DFT results

ωB97M-V//ωB97X-D3(BJ) run on gas-phase dissociative electron attachment e⁻ + YMe → Y + CH3⁻ (remark: not checked against measurements; an atom's spin-orbit lowering may be too small) finished: reaction threshold energy from thermochemistry at 0 K = 2.78 eV
r2SCAN-D4//ωB97X-D3(BJ) run on polar dissociation of an isolated RhF2(OH) molecule to RhF2⁺ and OH⁻ by electron impact (remark: not checked against measurements) finished: reaction threshold energy from thermochemistry at 0 K = 11.37 eV
r2SCAN-D4//ωB97X-D3(BJ) run on gas-phase dissociative ionization e⁻ + SnCl2(py) → SnCl2 + pyridine⁺ + 2 e⁻, py: pyridine (remark: not checked against measurements) finished: reaction threshold energy from thermochemistry at 0 K = 9.85 eV
ωB97M-V//ωB97X-D3(BJ) run on gas-phase ion-pair formation e⁻ + SiMe2Ph → SiMePh⁺ + CH3⁻ + e⁻ (remark: not checked against measurements) finished: reaction threshold energy from thermochemistry at 0 K = 9.95 eV
PBE0-D3(BJ)//ωB97X-D3(BJ) run on gas-phase dissociative ionization e⁻ + TaF5(PMe3) → TaF4(PMe3)⁺ + F + 2 e⁻ (remark: not checked against measurements) finished: reaction threshold energy from thermochemistry at 0 K = 12.04 eV
CCSD(T)//ωB97X-D3(BJ) run on gas-phase dissociative electron attachment e⁻ + Ti(vinyl)Cl3 → TiCl3 + C2H3⁻ (remark: not checked against measurements; some of this molecule's thresholds have a large triples correction) finished: reaction threshold energy from thermochemistry at 0 K = 2.05 eV
r2SCAN-D4//ωB97X-D3(BJ) run on appearance of Br⁺ from gaseous MgClBr under electron impact (co-products: MgCl + 2 e⁻) (remark: not checked against measurements) finished: reaction threshold energy from thermochemistry at 0 K = 15.90 eV
CCSD(T)//ωB97X-D3(BJ) run on gas-phase electron-impact dissociative ionization e + IrCl(CO)2 → IrCl(CO)⁺ + CO + 2e (remark: not checked against measurements) finished: reaction threshold energy from thermochemistry at 0 K = 11.76 eV
r2SCAN-D4//ωB97X-D3(BJ) run on polar dissociation of an isolated SnCl3(NCO) molecule to SnCl3⁺ and NCO⁻ by electron impact (remark: not checked against measurements) finished: reaction threshold energy from thermochemistry at 0 K = 8.72 eV
B2GP-PLYP-D3(BJ)//ωB97X-D3(BJ) run on gas-phase electron-impact dissociative ionization e + BF(NH2)2 → BF(NH2)⁺ + NH2 + 2e (remark: not checked against measurements) finished: reaction threshold energy from thermochemistry at 0 K = 12.67 eV
r2SCAN-D4//ωB97X-D3(BJ) run on appearance of F⁺ from gaseous SbF5 under electron impact (co-products: SbF4 + 2 e⁻) (remark: not checked against measurements) finished: reaction threshold energy from thermochemistry at 0 K = 21.67 eV
CCSD(T)//ωB97X-D3(BJ) run on electron-induced cleavage of a free CO(OH)2 molecule into neutral HOCO, the OH⁺ fragment ion and 2 outgoing electrons, parent molecule: carbonic acid finished: reaction threshold energy from thermochemistry at 0 K = 17.70 eV
ωB97M-V//ωB97X-D3(BJ) run on gas-phase ion-pair dissociation e⁻ + ZrCl2(NH2)2 → ZrCl(NH2)2⁺ + Cl⁻ + e⁻ (remark: not checked against measurements) finished: reaction threshold energy from thermochemistry at 0 K = 7.93 eV
B2GP-PLYP-D3(BJ)//ωB97X-D3(BJ) run on loss of F⁻ from AsF2Cl on gas-phase electron attachment to leave neutral AsFCl (remark: not checked against measurements) finished: reaction threshold energy from thermochemistry at 0 K = 1.34 eV
CCSD(T)//ωB97X-D3(BJ) run on the gas-phase dissociative electron attachment e⁻ + MoH2F → MoH2⁻ + F (remark: not checked against measurements) finished: reaction threshold energy from thermochemistry at 0 K = 4.11 eV
PBE0-D3(BJ)//ωB97X-D3(BJ) run on gas-phase ion-pair dissociation e⁻ + HfHF3 → HfF3⁺ + H⁻ + e⁻ (remark: not checked against measurements) finished: reaction threshold energy from thermochemistry at 0 K = 10.73 eV
B2GP-PLYP-D3(BJ)//ωB97X-D3(BJ) run on gas-phase dissociative electron attachment e⁻ + WCl5(NHMe2) → WCl4(NHMe2)⁻ + Cl (remark: not checked against measurements) finished: reaction threshold energy from thermochemistry at 0 K = 0.91 eV
CCSD(T)//ωB97X-D3(BJ) run on gas-phase electron-impact dissociative ionization e + RuOCl → RuCl⁺ + O + 2e (remark: not checked against measurements; some of this molecule's thresholds have a large triples correction; a ground state's spin is unsure) finished: reaction threshold energy from thermochemistry at 0 K = 12.93 eV
B2GP-PLYP-D3(BJ)//ωB97X-D3(BJ) run on polar dissociation of an isolated Nb(NH2)3 molecule to Nb(NH2)2⁺ and NH2⁻ by electron impact (remark: not checked against measurements) finished: reaction threshold energy from thermochemistry at 0 K = 9.56 eV
PBE0-D3(BJ)//ωB97X-D3(BJ) run on gas-phase ion-pair formation e⁻ + tBuOH → OtBu⁺ (rearranged) + H⁻ + e⁻, parent molecule: tert-butanol (remark: not checked against measurements) finished: reaction threshold energy from thermochemistry at 0 K = 9.61 eV
r2SCAN-D4//ωB97X-D3(BJ) run on the gas-phase ion-pair formation e⁻ + cod → C8H11⁺ (SMILES [CH]1/C=C\CC/C=C\C1) + H⁻ + e⁻, parent molecule: 1,5-cyclooctadiene (remark: not checked against measurements) finished: reaction threshold energy from thermochemistry at 0 K = 9.45 eV
CCSD(T)//ωB97X-D3(BJ) run on dissociative attachment process e + GeI3 → I + GeI2⁻ in the gas phase (remark: not checked against measurements) finished: reaction threshold energy from thermochemistry at 0 K = -0.91 eV
B2GP-PLYP-D3(BJ)//ωB97X-D3(BJ) run on the gas-phase dissociative electron attachment e⁻ + GaMe2Ph → GaMePh⁻ + CH3 (remark: not checked against measurements) finished: reaction threshold energy from thermochemistry at 0 K = 2.01 eV
r2SCAN-D4//ωB97X-D3(BJ) run on the gas-phase dissociative ionization e⁻ + TiCpBr2 → TiCpBr + Br⁺ + 2 e⁻ (remark: not checked against measurements) finished: reaction threshold energy from thermochemistry at 0 K = 15.74 eV
PBE0-D3(BJ)//ωB97X-D3(BJ) run on gas-phase electron-impact dissociative ionization e + MoOClBr → MoOCl⁺ + Br + 2e (remark: not checked against measurements) finished: reaction threshold energy from thermochemistry at 0 K = 12.12 eV
ωB97M-V//ωB97X-D3(BJ) run on loss of Cl⁻ from GeCl2I on gas-phase electron attachment to leave neutral GeClI (remark: not checked against measurements) finished: reaction threshold energy from thermochemistry at 0 K = -1.52 eV
r2SCAN-D4//ωB97X-D3(BJ) run on gas-phase dissociative ionization e⁻ + TiCl(NMe2)2 → Ti(NMe2)2⁺ + Cl + 2 e⁻ (remark: not checked against measurements) finished: reaction threshold energy from thermochemistry at 0 K = 10.90 eV
B2GP-PLYP-D3(BJ)//ωB97X-D3(BJ) run on gas-phase ion-pair formation e⁻ + IrCp(C2H4)2 → IrCp(C2H4)⁻ + C2H4⁺ + e⁻ (remark: not checked against measurements) finished: reaction threshold energy from thermochemistry at 0 K = 11.68 eV
r2SCAN-D4//ωB97X-D3(BJ) run on gas-phase ion-pair formation e⁻ + BCl3(py) → BCl2(py)⁺ + Cl⁻ + e⁻, py: pyridine (remark: not checked against measurements) finished: reaction threshold energy from thermochemistry at 0 K = 6.16 eV
ωB97M-V//ωB97X-D3(BJ) run on gas-phase ion-pair dissociation e⁻ + VO(NH2)2 → V(NH2)2⁺ + O⁻ + e⁻ (remark: not checked against measurements; unsure, as CCSD(T) disagrees) finished: reaction threshold energy from thermochemistry at 0 K = 11.88 eV
PBE0-D3(BJ)//ωB97X-D3(BJ) run on the gas-phase ion-pair formation e⁻ + GaH2(AsH3) → GaH(AsH3)⁺ + H⁻ + e⁻ (remark: not checked against measurements) finished: reaction threshold energy from thermochemistry at 0 K = 8.57 eV
CCSD(T)//ωB97X-D3(BJ) run on gas-phase ion-pair formation e⁻ + Cu(OiPr) → Cu⁻ + OiPr⁺ (rearranged) + e⁻ (remark: not checked against measurements) finished: reaction threshold energy from thermochemistry at 0 K = 7.32 eV